DFT results

Mn<sub>2</sub>MgSr<sub>2</sub>P<sub>2</sub>O<sub>2</sub> (space group R-3m); DFT (r2SCAN); net magnetization: 0.00 μ_B/atom
K<sub>7</sub>As<sub>3</sub> (space group P-6m2); hybrid DFT (HSE06); net magnetization: 0.00 μ_B/atom
FeCoK<sub>2</sub>O<sub>4</sub> (space group P222<sub>1</sub>); r2SCAN+U; net magnetization: 0.00 μ_B/atom
TcFeLaSrO<sub>6</sub> (space group P2<sub>1</sub>); DFT (r2SCAN); net magnetization: 0.00 μ_B/atom
chromium diboride (CrB<sub>2</sub>) (space group R-3m); DFT (r2SCAN); net magnetization: 0.00 μ_B/atom
Sc<sub>2</sub>BaF<sub>8</sub> (space group Fm-3m); DFT-LDA; net magnetization: 0.00 μ_B/atom
Pt<sub>5</sub>La<sub>2</sub>Si<sub>3</sub> (space group Ibam); DFT (r2SCAN); net magnetization: 0.00 μ_B/atom
NiFeF6 (space group P21/c); r2SCAN+U; net magnetization: 0.00 μ_B/atom
PdIrTiLi (space group F-43m); DFT (r2SCAN); net magnetization: 0.00 μ_B/atom
InTh<sub>3</sub>N (space group Pm-3m); DFT (r2SCAN); net magnetization: 0.00 μ_B/atom
Cu<sub>3</sub>La<sub>3</sub>As<sub>4</sub> (space group R-3m); r2SCAN+rVV10; net magnetization: 0.00 μ_B/atom
Ni<sub>2</sub>Cs<sub>7</sub>F<sub>11</sub> (space group Cmmm); r2SCAN+U; net magnetization: 0.00 μ_B/atom
ZnLi<sub>2</sub>O<sub>2</sub> (space group Fdd2); hybrid DFT (HSE06); net magnetization: 0.00 μ_B/atom
Cr<sub>2</sub>O<sub>4</sub>(OH)·H<sub>2</sub>O (space group P1); DFT (r2SCAN); net magnetization: 0.00 μ_B/atom
potassium tetrafluorobromate (KBrF<sub>4</sub>) (space group I4/mcm); DFT (r2SCAN); net magnetization: 0.00 μ_B/atom
Sc2MnOs (space group Fm-3m); DFT (r2SCAN); net magnetization: 0.00 μ_B/atom
chromium dinitride (CrN<sub>2</sub>) (space group P6<sub>3</sub>/mmc); DFT (PBE); net magnetization: 0.00 μ_B/atom
half-Heusler lanthanum platinum bismuthide; r2SCAN+rVV10; net magnetization: 0.00 μ_B/atom
phospham (PN<sub>2</sub>H) (space group P2<sub>1</sub>2<sub>1</sub>2<sub>1</sub>); DFT (PBE); net magnetization: 0.00 μ_B/atom
Er<sub>2</sub>Ba<sub>3</sub>O<sub>6</sub> (space group Cmce); DFT (r2SCAN) (remark: 4f moments left out); net magnetization: 0.00 μ_B/atom
Gd2HgO4 (space group P-3m1); DFT (r2SCAN); net magnetization: 0.00 μ_B/atom
SrMnO2 (space group Cmc21); r2SCAN+U; net magnetization: 0.00 μ_B/atom
silver chromium thiophosphate (AgCrP<sub>2</sub>S<sub>6</sub>) (space group P2/c); DFT (r2SCAN); net magnetization: 0.00 μ_B/atom
AgCoCl2 (space group P-3m1); r2SCAN+rVV10; net magnetization: 0.00 μ_B/atom
Bi<sub>2</sub>Sr<sub>4</sub>O (space group I4mm); r2SCAN+rVV10; net magnetization: 0.00 μ_B/atom
K4Mn3F12 (space group I4/mmm); r2SCAN+U; net magnetization: 0.00 μ_B/atom
AgTlTe (space group Pnma); hybrid DFT (HSE06); net magnetization: 0.00 μ_B/atom
cesium tetrachlorogallate (CsGaCl<sub>4</sub>) (space group I-42m); DFT (PBE); net magnetization: 0.00 μ_B/atom
IrScGe (space group Pnma); DFT (PBE); net magnetization: 0.00 μ_B/atom
YNiGe2 (space group Cmcm); DFT (r2SCAN); net magnetization: 0.00 μ_B/atom
Ra2HgBi2 (space group I4/mmm); r2SCAN+rVV10; net magnetization: 0.00 μ_B/atom
VTiSr<sub>2</sub>O<sub>6</sub> (space group I4/mmm); r2SCAN+U; net magnetization: 0.00 μ_B/atom